Simulation summary

[transition-state theory on HSE06-D3(BJ)//r²SCAN+rVV10] clean m-HfO2(001), etch step CH3Cl(g) → CH3 (on 1 O) + Cl (on 2 Hf) (CH3Cl breaking its C-Cl bond), 1.06 nm² slab cell (remark: not checked against measurements; the surface is metastable, as it has a lower form): log10 of the rate of crossing the barrier in s⁻¹ (from the gas at 1 Torr, per free site, 250 °C) = -8.1, log10 of the rate of crossing the barrier in s⁻¹ (from the gas at 1 Torr, per free site, 600 °C) = -3.8, log10 of the rate constant of crossing the barrier in s⁻¹ (from the adsorbed state, 25 °C) = -18.8, log10 of the rate constant of crossing the barrier in s⁻¹ (from the adsorbed state, 250 °C) = -5.3, log10 of the rate constant of crossing the barrier in s⁻¹ (from the adsorbed state, 600 °C) = 1.9
[rev-vdW-DF2] solid Mo(C8H10)(CO)3 (C8H10 has SMILES Cc1cccc(C)c1), molecular crystal, P21/m symmetry, primitive-cell Z = 2, hypothetical structure with the Cr analogue as template (remark: this method missed its lab check on differences between like compounds; melting and decomposition are ignored; this method overstates metal-organics' vapor pressures, on average over tenfold; this functional's sublimation energies depend on the pseudopotentials): log10 of the vapor pressure in Pa (25 °C) = -2.4, log10 of the vapor pressure in Pa (75 °C) = 0.2, log10 of the vapor pressure in Pa (125 °C) = 2.2, log10 of the vapor pressure in Pa (175 °C) = 3.7, sublimation temperature at a vapor pressure of 1 Torr = 397 K
[rev-vdW-DF2//r²SCAN+rVV10] amorphous SiO2 with 4.1 OH per nm², etch step (*O)2SiF(OH) + HF(g) + HF(g) → (*O)SiF2(OH) + *OH + HF(g) (HF breaking the Si-O back bond, with a second HF as the proton's relay), at a site where one Si atom starts bonded to F at 1.59, O at 1.59, O at 1.61, O at 1.63 Å, 1.45 nm² cell (remark: not checked against measurements; a better way to the gas may need less; one patch of a glass that a learned potential made; one site of one small amorphous model; the reference surface relaxed to a lower form; the surface is metastable, as it has a lower form): desorption energy of the gaseous product = 0.66 eV
[RPBE//rev-vdW-DF2] Si2H6(ads) on NiSi(111) with Ni/Si termination (remark: the same calculation in rev-vdW-DF2 missed its lab check; some starts fell apart, so it may be short-lived): adsorption energy (negative if bound) = 0.38 eV, formation energy (against SiH4(g) and H2(g)) = 0.50 eV